First-principles data

CsKNa2Te2 (space group P4mm) was studied in r2SCAN+rVV10, where its nearest-neighbour Na–Te distance equals 3.13 Å, its nearest-neighbour Cs–Te distance equals 3.71 Å and its nearest-neighbour K–Te distance equals 3.74 Å.
Within r2SCAN+U+rVV10, monoclinic C$_6$H$_{12}$CaMnO$_{12}$ (space group C2/c) is found to have a nearest-neighbour H–O distance of 0.97 Å, a nearest-neighbour H–C distance of 1.09 Å, a nearest-neighbour C–O distance of 1.25 Å, a nearest-neighbour Mn–O distance of 2.14 Å and a nearest-neighbour Ca–O distance of 2.38 Å.
Within r2SCAN+U, trigonal MgSnVCl$_6$ (space group P-31c) is found to have a nearest-neighbour Mg–Cl distance of 2.50 Å, a nearest-neighbour V–Cl distance of 2.50 Å and a nearest-neighbour Sn–Cl distance of 2.86 Å.
Within r2SCAN+rVV10, triclinic Pd(O$_2$)Cl$_2$ (space group P-1) is found to have a nearest-neighbour O–O distance of 1.21 Å and a nearest-neighbour Pd–Cl distance of 2.31 Å.
triclinic C$_{14}$H$_{13}$NO$_6$ (space group P-1) was studied in r2SCAN+rVV10, where its nearest-neighbour H–O distance equals 0.98 Å, its nearest-neighbour C–H distance equals 1.08 Å, its nearest-neighbour H–N distance equals 1.08 Å, its nearest-neighbour C–O distance equals 1.21 Å and its nearest-neighbour C–C distance equals 1.38 Å.
Within r²SCAN, monoclinic GdMo$_2$SbO$_9$ (space group C2/c) is found to have a nearest-neighbour Mo–O distance of 1.74 Å, a nearest-neighbour Sb–O distance of 1.99 Å and a nearest-neighbour Gd–O distance of 2.34 Å.
Within r2SCAN+rVV10, GaSe2 (space group P-1) is found to have a nearest-neighbour Ga–Se distance of 2.34 Å.
Na2Mg2(C2O4)3·2H2O (space group P21/c) was studied in r2SCAN+rVV10, where its nearest-neighbour H–O distance equals 0.98 Å, its nearest-neighbour C–O distance equals 1.25 Å, its nearest-neighbour Mg–O distance equals 2.04 Å and its nearest-neighbour Na–O distance equals 2.29 Å.
orthorhombic PbCd$_2$O$_4$ (space group Pbam) was studied in r²SCAN, where its nearest-neighbour Pb–O distance equals 2.15 Å and its nearest-neighbour Cd–O distance equals 2.27 Å.
orthorhombic Fr$_2$LiTaS$_4$ (space group Fddd) was studied in r2SCAN+rVV10, where its nearest-neighbour Ta–S distance equals 2.27 Å, its nearest-neighbour Li–S distance equals 2.42 Å and its nearest-neighbour Fr–S distance equals 3.65 Å.
orthorhombic Y$_2$PtAu (space group Pmc2$_1$) was studied in r²SCAN, where its nearest-neighbour Y–Pt distance equals 2.89 Å, its nearest-neighbour Pt–Au distance equals 2.93 Å and its nearest-neighbour Y–Au distance equals 2.96 Å.
Within r²SCAN, Zr3Ni2Zn3 (space group P-62m) is found to have a nearest-neighbour Ni–Zn distance of 2.65 Å and a nearest-neighbour Zr–Ni distance of 2.65 Å.
Within r²SCAN, AuCu3-type NpGa$_3$ is found to have a nearest-neighbour Np–Ga distance of 3.01 Å.
monoclinic Sr$_2$Au$_7$Ga$_2$ (space group C2/m) was studied in r²SCAN, where its nearest-neighbour Au–Ga distance equals 2.57 Å, its nearest-neighbour Au–Au distance equals 2.80 Å and its nearest-neighbour Sr–Au distance equals 3.16 Å.
tetragonal Rb$_4$IO$_5$ (space group I4) was studied in r²SCAN, where its nearest-neighbour I–O distance equals 1.84 Å and its nearest-neighbour Rb–O distance equals 2.78 Å.
Within r2SCAN+rVV10, monoclinic Rb$_2$KSbCl$_6$ (space group P2$_1$/c) is found to have a nearest-neighbour Sb–Cl distance of 2.65 Å, a nearest-neighbour K–Cl distance of 3.00 Å and a nearest-neighbour Rb–Cl distance of 3.25 Å.
Within r²SCAN, orthorhombic Na$_2$InO$_2$F (space group Pmmn) is found to have a nearest-neighbour In–O distance of 2.12 Å and a nearest-neighbour Na–F distance of 2.27 Å.
Within r2SCAN+rVV10, orthorhombic ordered Cs$_{0.6}$Li$_{0.4}$I (space group Imm2) is found to have a nearest-neighbour Li–I distance of 2.74 Å and a nearest-neighbour Cs–I distance of 3.83 Å.
Within r²SCAN, Na2CeCdO4 (space group P2/m) is found to have a nearest-neighbour Ce–O distance of 2.21 Å, a nearest-neighbour Cd–O distance of 2.36 Å and a nearest-neighbour Na–O distance of 2.37 Å.
hexagonal Co$_2$ZrIn (space group P6$_3$/mmc) was studied in r²SCAN, where its nearest-neighbour Co–Co distance equals 2.26 Å, its nearest-neighbour Co–In distance equals 2.67 Å and its nearest-neighbour Co–Zr distance equals 2.67 Å.
Within r2SCAN+rVV10, rhombohedral RbNaTlSb (space group R3m) is found to have a nearest-neighbour Na–Sb distance of 3.00 Å, a nearest-neighbour Na–Tl distance of 3.34 Å and a nearest-neighbour Rb–Tl distance of 3.74 Å.
Within r²SCAN, Na3Mg2TcO6 (space group C2/m) is found to have a nearest-neighbour Tc–O distance of 1.96 Å, a nearest-neighbour Mg–O distance of 2.09 Å and a nearest-neighbour Na–O distance of 2.33 Å.
tetragonal Sc$_5$RuZn$_4$ (space group P4/mmm) was studied in r²SCAN, where its nearest-neighbour Sc–Ru distance equals 2.78 Å and its nearest-neighbour Sc–Zn distance equals 2.87 Å.
Within r²SCAN, tetragonal Y$_2$MgPt$_3$Ge$_4$ (space group P-4m2) is found to have a nearest-neighbour Pt–Ge distance of 2.44 Å, a nearest-neighbour Mg–Ge distance of 2.62 Å and a nearest-neighbour Y–Ge distance of 3.11 Å.
Within r²SCAN, K3YF6 (space group P21/c) is found to have a nearest-neighbour Y–F distance of 2.17 Å and a nearest-neighbour K–F distance of 2.56 Å.
Within r²SCAN, monoclinic Sc$_2$CoGeSi (space group C2/m) is found to have a nearest-neighbour Co–Si distance of 2.26 Å, a nearest-neighbour Co–Ge distance of 2.47 Å, a nearest-neighbour Sc–Si distance of 2.71 Å and a nearest-neighbour Sc–Ge distance of 2.73 Å.
trigonal CsBiMgI$_6$ (space group P312) was studied in r2SCAN+rVV10, where its nearest-neighbour Mg–I distance equals 2.93 Å, its nearest-neighbour Bi–I distance equals 3.08 Å and its nearest-neighbour Cs–I distance equals 3.77 Å.
orthorhombic YCoAg (space group Cmcm) was studied in r²SCAN, where its nearest-neighbour Co–Co distance equals 2.19 Å, its nearest-neighbour Co–Ag distance equals 2.80 Å and its nearest-neighbour Y–Co distance equals 2.91 Å.
Within r²SCAN, orthorhombic NaTaSb$_2$O$_8$ (space group Cmmm) is found to have a nearest-neighbour Ta–O distance of 1.94 Å, a nearest-neighbour Sb–O distance of 1.95 Å and a nearest-neighbour Na–O distance of 2.19 Å.
Within r²SCAN, orthorhombic La$_6$Mg$_5$Sb (space group Cmmm) is found to have a nearest-neighbour La–Mg distance of 3.34 Å and a nearest-neighbour La–Sb distance of 3.40 Å.
tetragonal Cu$_3$SiSe$_4$ (space group I-42m) was studied in r²SCAN, where its nearest-neighbour Si–Se distance equals 2.31 Å and its nearest-neighbour Cu–Se distance equals 2.38 Å.
Within r²SCAN, RbKIn2O2 (space group Cm) is found to have a nearest-neighbour In–O distance of 2.21 Å, a nearest-neighbour K–O distance of 2.76 Å and a nearest-neighbour Rb–O distance of 2.86 Å.